Simulation summary

When a (10-10) slab of K2TiF6 (space group P-3m1, trigonal) (19.8 Å film) is calculated with r²SCANh, the theoretical bandgap is 6.54 eV.